Computed values

DFT-HSE06 predicts that As on Si's site next to F on O's site in alpha-quartz SiO2 in P3221 (in its lowest form at each charge) (remark: it may have changed its form; not checked against measurements) has a (0/-2) charge transition level above the VBM at +2% biaxial strain in the (001) plane of 6.970 eV. DFT-HSE06 predicts that Ti on Hf's site next to interstitial F in monoclinic HfO2 in P21/c (in its lowest form at each charge) (remark: the pair may not be bound; the supercell may bias an open shell's anisotropy; it may have changed its form; not checked against measurements) has a (-2/-3) charge transition level above the VBM at +2% biaxial strain in the (001) plane of 5.221 eV. DFT-HSE06 gives a Cu atom occupying a Ga lattice site (Cu_{Ga}) in CuAu-type InGaAs2 (an ordered alloy, in its lowest form at each charge) (remark: a charge isn't stable at this strain; not checked against measurements) a (-1/-2) charge transition level above the VBM at +2% biaxial strain in the (001) plane of 0.571 eV. DFT-HSE06 gives O on N's site next to a vacancy of N in wurtzite AlN in P63mc (in its lowest form at each charge) (remark: its two charges lie on unlike sites or axes; it may have changed its form; not checked against measurements) a (0/-1) charge transition level above the VBM at +2% biaxial strain in the (001) plane of 4.835 eV. DFT-HSE06 gives Ni on Si's site in 4H-SiC in P63mc (in its lowest form at each charge) (remark: it may have changed its form; not checked against measurements) a (0/-1) charge transition level above the VBM at +2% biaxial strain in the (001) plane of 0.791 eV. DFT-HSE06 gives a W atom occupying a Hf lattice site (W_{Hf}) in hafnium zirconate in #7 (an ordered alloy, in its lowest form at each charge) (remark: the supercell may bias an open shell's anisotropy; it may have changed its form; not checked against measurements) a (+1/0) charge transition level above the VBM at +2% biaxial strain in the (001) plane of 3.502 eV. DFT-HSE06 gives a complex of an Al atom occupying a Ti lattice site and a N atom occupying an O lattice site (Al_{Ti}–N_{O}) in anatase titanium(IV) oxide in #141 (in its lowest form at each charge) (remark: an unsure charge correction; the pair may not be bound; the supercell may bias an open shell's anisotropy; a charge isn't stable at this strain; not checked against measurements) a (+1/-2) charge transition level above the VBM at +2% biaxial strain in the (001) plane of 2.342 eV. DFT-HSE06 gives a complex of a F atom occupying an O lattice site and a F atom occupying an O lattice site (F_{O}–F_{O}) in sapphire (aluminum(III) oxide) (in its lowest form at each charge) (remark: it may have changed its form; not checked against measurements) a (0/-2) charge transition level above the VBM at +2% biaxial strain in the (001) plane of 7.423 eV.